At the r2SCAN+rVV10 level, cubic Zn31SnTe32 [P-43m, No. 215] shows an atomic volume of 28.6 A^3/atom. According to r2SCAN meta-GGA, NaPdF3 [Pnma] has a mass per unit volume of 4.23 g/cm^3, an energy relative to competing phases of 55 meV atom⁻¹ and a cohesive energy of 3.57 eV/atom. At the r2SCAN meta-GGA level, Cs5AgP2 [P63/mmc] shows an atomic volume of 41.3 A^3/atom. According to r2SCAN+U, cubic Cu3Mn2Ta2O12(110) [Pn-3, No. 201] (remark: may be polar) has a surface formation energy of 1.47 J/m^2. According to r2SCAN meta-GGA, rhombohedral ScTiN2 [R-3m, No. 166] has an atomic volume of 10.3 A^3/atom. At the r2SCAN meta-GGA level, trigonal Ca10(O2)(PO4)6 [P-3, No. 147] shows a compression modulus of 96 GPa. At the r2SCAN meta-GGA level, orthorhombic Y2PdSe [Cmcm, No. 63] shows an atomic volume of 23.4 A^3/atom. At the HSEsol level, rhombohedral TlSbO3 [R3m, No. 160] shows a calculated electronic band gap of 1.67 eV.